Calculated properties

r²SCAN run on amorphous InZnO_x (In/Zn = 1/1), Zn atom (bonded to 4 O; 2.05 Å from the defect) at an O vacancy with one H 3.6 Å away (charge -1; as H on metal; the missing O was bonded to 1 In and 3 Zn; the metals nearest to the vacant site are In at 2.0 Å, Zn at 2.1 Å, In at 2.4 Å, In at 2.6 Å and Zn at 3.1 Å) (remark: not checked against measurements; a learned potential made the glass; it may ionize in a larger cell; metals trap two of the electrons, and in HSE06 such forms are almost never as stable as charge +1; without the cell's charged background, about 0.2 eV higher per unit of positive charge; with the core hole its sign may differ) finished: initial-state Zn 1s binding-energy shift (relative to its element's mean in the defect-free film) = 0.50 eV, initial-state Zn 1s binding-energy shift (relative to the same atom without the defect) = 0.24 eV
HSE06 run on near-interface H-decorated N_C defect in the polar-face SiO₂/4H-SiC stack, 4H-SiC(0001) Si-face/SiO₂, interface no. 1, 3.9 Å on the semiconductor side (remark: one site in one model; not checked against measurements) finished: binding energy (positive if bound) relative to a free H atom (charge +1 before and after) = -0.37 eV
DD-RSH-CAM run on cubic SrTiO₃, lithium substituting for titanium (remark: this charge state isn't settled) finished: distance from the Li atom to its nearest neighbour, O (charge +1) = 1.81 Å, displacement of the Li atom from the lattice site (charge +1) = 0.37 Å, distance from the Li atom to its nearest neighbour, O (charge 0) = 1.85 Å, displacement of the Li atom from the lattice site (charge 0) = 0.37 Å, distance from the Li atom to its nearest neighbour, O (charge -3) = 2.08 Å, displacement of the Li atom from the lattice site (charge -3) = 0.01 Å
r²SCAN run on amorphous In-Zn oxide (In:Zn = 5:1), O atom (neighbours In at 2.10 Å (which has 5 O), In at 2.13 Å (6 O), Zn at 2.14 Å (5 O), In at 2.18 Å (5 O)), defect-free, quenched sample 7 (remark: not checked against measurements; a learned potential made the glass) finished: initial-state O 1s binding-energy shift (relative to its element's mean in the defect-free film) = -0.44 eV
HSE06-D3(BJ)//r2SCAN+rVV10 run on amorphous HfO₂ with 6.7 OH/nm², reaction O-AlMe2* + H2O → O-AlMe(OH)* + CH4 (co-reactant's ligand exchange; following O-H* + AlMe3 → O-AlMe2* + CH4; the grafted Al is bonded to one O and one OH of the surface), periodic surface cell, 1.19 nm² (remark: not checked against measurements; one patch of a glass that a learned potential made; other bonds change too) finished: reaction energy (from the separated reactants to the separated products) = -0.80 eV, reaction energy (from the separated reactants to the adsorbed products, before desorption) = -1.03 eV, desorption energy of the gaseous product = 0.23 eV
RPBE on rescaled r2SCAN geometries run on tetragonal NbP (space group I4₁md, tetragonal), unsupported 0.66-nm-thick nanosheet with (112) faces, made, 6 atomic planes, different top and bottom terminations (top: Nb), ordered array of 3.4 O adatoms per nm² on the upper surface (remark: this method missed its lab check on elements' work functions) finished: work function (mean of the top and bottom faces) = 4.47 eV
r²SCAN run on amorphous In-Ga-Zn oxide (In:Ga:Zn = 3:2:1), In atom (bonded to 5 O; 3.64 Å from the defect) at an O vacancy holding one H (charge +1; as H on metal; the missing O was bonded to 1 In, 1 Ga and 1 Zn; nearest metals Ga at 1.8 Å, Zn at 1.9 Å, In at 2.3 Å, Ga at 3.2 Å and Ga at 3.5 Å) (remark: such values missed their lab check, which had only other elements; a learned potential made the glass; the sign means little, as η is near 1) finished: quadrupole coupling C_Q of ¹¹⁵In = 147 MHz, field-gradient asymmetry η = 0.93
RPBE//rev-vdW-DF2 run on reaction Ti(N(CH3)2)2Cl2* → Ti(N(CH3)2)2Cl* + Cl* on Si-terminated C54-TiSi2(111) precovered with 13.9 H per nm², cell cross-section 1.36 nm^2 (remark: the surface itself rearranges; may include a further rebuilding of the surface; the reactant is unbound in this method, so this means little) finished: activation barrier from the adsorbed reactant = 1.36 eV
r2SCAN on r2SCAN+rVV10 geometries run on clean GaN(10-10), reacted NF3 (split into N2 (with N from the slab, on Ga) and 3 × F (on Ga)), surface concentration Γ = 1.01 nm⁻² (remark: other products may be lower) finished: shift of the vacuum level by the adsorbate (relative to the adsorbate-free surface) = 0.82 eV
HSE06 on r2SCAN geometries run on MoS2, recoiling S atom, 2H polytype, bonded to 3 Mo, 150-atom cell at 0 K, at r2SCAN+rVV10's lattice, kicked along [0.8 -1 0.2 -0.14], 60° from pointing at a bonded neighbour, on a line that passes 1.4 Å from the S atom 2.8 Å ahead, one trajectory after a recoil of 13.1 eV (remark: not checked against measurements) finished: energy stored in the relaxed damage = 6.06 eV
HSE06 + one-dimensional multiphonon theory run on monoclinic Ga₂O₃, pair made of lithium substituting for gallium and an oxygen vacancy, CN(Ga site) = 6 O at 2.00 Å on average, CN(O site) = 3 Ga at 1.87 Å on average, total moment 1 μ_B in the -1 charge state and 0 μ_B in the -2 charge state, using the metastable structure of the -1 charge state (remark: one charge is never the lowest (negative U); such values missed their lab check badly, and real capture can be far faster) finished: direct multiphonon capture cross-section at 300 K (electron capture at charge -1) = 3.3e-15 cm², direct multiphonon capture cross-section at 150 K (electron capture at charge -1) = 1.2e-15 cm², direct multiphonon capture cross-section at 450 K (electron capture at charge -1) = 4.6e-15 cm², direct multiphonon capture coefficient at 300 K (electron capture at charge -1) = 7.3e-08 cm³/s, activation energy of the capture cross-section near 300 K (electron capture at charge -1) = 0.03 eV
rev-vdW-DF2 run on SiH₂Cl₂ adsorbed on the Si-terminated (10-12) face of TaSi₂ after preadsorption of 7.9 CH₃O species per nm², cell cross-section 1.53 nm^2 (remark: the surface itself rearranges; the layer rearranges into a lower form than its reference; an adsorbed state may be short-lived; it may split as it lands; the layer has a lower arrangement that the search missed; the search may have missed a lower arrangement of the layer; may include a further rebuilding of the surface) finished: net Bader charge on the adsorbate = 0.00 e, work function change on adsorption = 0.15 eV, highest harmonic wavenumber of the adsorbate = 2230 cm-1
transition-state theory on PBEsol run on single W atom adsorbed on a pseudomorphic Ir bilayer on Rh(111) (remark: not checked against measurements; the added element's arrangement is assumed) finished: rate per path of hopping in the easiest direction (25 °C) = 39 s⁻¹, rate per path of hopping in the easiest direction (100 °C) = 5900 s⁻¹, rate per path of hopping in the easiest direction (250 °C) = 1.8e+06 s⁻¹, rate per path of hopping in the easiest direction (400 °C) = 4.4e+07 s⁻¹
LAK with a full core hole on r2SCAN geometries run on amorphous GaZnO_x (Ga/Zn = 5/1), O atom (neighbours Ga at 1.83 Å (which has 4 O), Ga at 1.83 Å (4 O), Ga at 1.98 Å (5 O)), no defects, quench #7, broadening = 1 eV, energy calibrated to expt. ZnO peak (remark: not checked against measurements; a learned potential made the glass) finished: peak cross-section of the O K-edge absorption (1st of 4 peaks) = 0.98 Mb, peak cross-section of the O K-edge absorption (2nd of 4 peaks) = 0.98 Mb, peak cross-section of the O K-edge absorption (3rd of 4 peaks) = 0.75 Mb, peak cross-section of the O K-edge absorption (4th of 4 peaks) = 0.39 Mb
HSE06 on r2SCAN geometries run on amorphous In-Ga-Zn oxide (In:Ga:Zn = 2:1:3), Zn atom (bonded to 4 O; to 5 O without the defect; 3.08 Å from the defect) at an O vacancy holding one H (charge -1; as H on metal; the missing O was bonded to 2 In and 2 Zn; nearest metals In at 2.2 Å, In at 2.3 Å, Zn at 2.4 Å, Ga at 2.9 Å and Zn at 3.0 Å) (remark: such values missed their lab check; a learned potential made the glass; it may ionize in a larger cell; metals trap two of the electrons, and in HSE06 such forms are almost never as stable as charge +1) finished: quadrupole coupling C_Q of ⁶⁷Zn = -17.1 MHz
HSE06-D3//r2SCAN+rVV10 run on SiH₂Cl₂ adsorbed on single-layer MoSe₂ without a substrate, molecular adsorption, coverage 0.66 nm⁻² (remark: not checked against measurements) finished: adsorption energy (negative if bound) = -0.54 eV